Simulation summary

PBE predicts that Pb8SSe6Te (space group P2/m) has a ΔE_mix vs. R-3m Pb4SSe3 and R-3m Pb4TeSe3 of 7.567 meV atom⁻¹.